We ran r²SCAN on Lu₄Te₃S₃O (#5) and found that its density is 7.303 g/cc, its average nearest-neighbor distance ⟨dNN⟩ is 2.564 Å, its lattice parameter a is 6.432 Å, its unit-cell parameter b is 13.60 Å, its length of lattice vector c is 6.374 Å and its cell angle beta (conventional cell) is 103.0 deg.

We ran HSE06+D3 on TaNbI6Br2 (C2) and found that its density is 5.498 g/cc, its average nearest-neighbor distance ⟨dNN⟩ is 2.671 Å, its lattice parameter a is 13.42 Å, its unit-cell parameter b is 7.522 Å, its length of lattice vector c is 9.451 Å and its cell angle beta (conventional cell) is 130.8 deg.

We ran GGA-PBEsol on La2PtSi (P21/m) and found that its density is 8.393 g/cc, its average nearest-neighbor distance ⟨dNN⟩ is 2.757 Å, its lattice parameter a is 5.703 Å, its unit-cell parameter b is 4.315 Å, its length of lattice vector c is 8.275 Å and its cell angle beta (conventional cell) is 103.2 deg.

We ran r²SCAN on ThPbI5Br (Cc) and found that its density is 5.316 g/cc, its average nearest-neighbor distance ⟨dNN⟩ is 3.031 Å, its lattice parameter a is 7.659 Å, its unit-cell parameter b is 13.30 Å, its length of lattice vector c is 14.15 Å and its cell angle beta (conventional cell) is 91.29 deg.

We ran GGA-PBEsol on AgCu₂Ni₄Co₅ (#8) and found that its density is 9.526 g/cc, its average nearest-neighbor distance ⟨dNN⟩ is 2.424 Å, its lattice parameter a is 9.313 Å, its unit-cell parameter b is 2.507 Å, its length of lattice vector c is 11.85 Å and its cell angle beta (conventional cell) is 105.6 deg.

We ran rVV10 on GeTe (#12) and found that its density is 5.135 g/cc, its average nearest-neighbor distance ⟨dNN⟩ is 2.634 Å and its average nearest-neighbor distance around Ge (CN = 4) is 2.640 Å. Experimentally, GeTe (rhombohedral, low-temperature, R3m) has a density of 6.29 g/cm³ (x-ray density).

We ran r²SCAN on Ta3V5Mo4Os4 (P-43m) and found that its density is 13.58 g/cc, its average nearest-neighbor distance ⟨dNN⟩ is 2.661 Å, its lattice parameter a is 6.192 Å, its average nearest-neighbor distance around Ta (CN = 8) is 2.693 Å and its average nearest-neighbor distance around V (CN = 8) is 2.675 Å.

We ran r2SCAN+D3(BJ) on AlIn2GaSe2S2 (Cm) and found that its density is 4.720 g/cc, its average nearest-neighbor distance ⟨dNN⟩ is 2.439 Å, its lattice parameter a is 10.94 Å, its unit-cell parameter b is 3.789 Å, its length of lattice vector c is 9.890 Å and its cell angle beta (conventional cell) is 109.8 deg.